Task: estimate the RPBE result for Sb at the Σ5 (310)[001] symmetric tilt grain boundary in bcc Mo (one solute atom per 0.78 nm²) (remark: only its sign in r2SCAN was checked against measurements).
Answer: Δ(2γ_int) per solute atom in the Rice-Wang model, solute at its most stable site on either fracture surface (negative = embrittling) -2.46 eV

Q: What does PBEsol give for Y impurity at the Σ5 (310)[001] symmetric tilt grain boundary in face-centered cubic Cu (solute coverage of one atom per 0.81 nm²) (remark: only its sign in r2SCAN was checked against measurements)?
A: The Δ(2γ_int) per solute atom in the Rice-Wang model, solute at its most stable site on either fracture surface (negative = embrittling) is 0.29 eV.